PET-OMAD-S (machine-learned potential) gives Al₂Se₂Te (I4₁md) (under uniaxial strain of -3% in the [100] direction) a cell volume per atom of 28 Å3/atom.

DFT (LDA) gives Ca₂Cu₂BiAs (P6̄m2) a cell volume per atom of 21 Å3/atom.